Calculated properties

BaSrO2 (space group I41/amd) was studied in HSEsol, where its net magnetic moment μ equals 0.00 μB per atom.

Within r2SCAN, TaNbP2 (space group Imm2) is found to have a calculated density of 8.80 g/cm3, a decomposition energy (negative if stable) of -2 meV per atom, a cohesion energy of 6.36 eV per atom and a N(E_F) of 0.04 per eV per atom.

yttrium nickel silicide (Y4Ni4Si7) (space group Cmcm, orthorhombic) was studied in r2SCAN, where its cell volume per atom equals 16.5 Å3/atom.

Within r2SCAN+rVV10, WBe4C3 (space group P63/mmc) is found to have a cell volume per atom of 7.5 Å3/atom.

lead thorium fluoride (PbThF6) (space group Pc, monoclinic) was studied in r2SCAN+rVV10, where its net magnetic moment μ equals 0.00 μB per atom.

YH2Br (space group R-3m) was studied in r2SCAN+rVV10, where its cell volume per atom equals 15.6 Å3/atom.

Within PBE, Os7Ir2Cu intermetallic (space group P-6m2, hexagonal) is found to have a cell volume per atom of 14.2 Å3/atom.

aluminum tungsten chloride (AlWCl8) (space group Cmcm, orthorhombic) was studied in r2SCAN+U+rVV10 (remark: the magnetic order is undecided), where its largest local moment equals 0.60 μ_B, its magnetization equals 0.04 T and its min(E_non-FM) − E_FM equals 0.0 meV per magnetic atom.

Zr3Be5Zn intermetallic (space group R32, rhombohedral) was studied in r2SCAN, where its cell volume per atom equals 14.2 Å3/atom.

black dioptase (CuO3Si) (space group R-3, rhombohedral) was studied in r2SCAN, where its largest local moment equals 0.67 μ_B, its magnetization equals 0.00 T and its min(E_non-FM) − E_FM equals -22 meV per magnetic atom.

Within r2SCAN, Co2Li2O11P3 (space group P1, triclinic) is found to have a heat of formation of -2.13 eV per atom.

ScTiSi2 (space group Pbcm) was studied in r2SCAN, where its bulk modulus of elasticity equals 126 GPa, its shear modulus G equals 85 GPa and its Young's modulus equals 209 GPa.